{"formula": "amorphous Al2O3 with 7.2 OH per nm²", "case": "surface Al atom (bonded to 5 O, and to O of the adsorbate; 1.9 Å below the adsorbate-free surface's top heavy atom) beside intact adsorbed MeSO3H, coverage 0.90 per nm²", "xc": "HSE06 ΔSCF on r2SCAN+rVV10 geometries", "remark": "its lab check passed, but had no case like this; one small patch, and a learned potential made the glass; the surface is metastable, as it has a lower form; its calibration, in a metal, may not carry over; at best metastable, as a reacted form is lower", "aluminum 2p3/2 ionisation energy referred to the adsorbate-free surface's vacuum level after calibration against a single measured line [eV]": 80.09}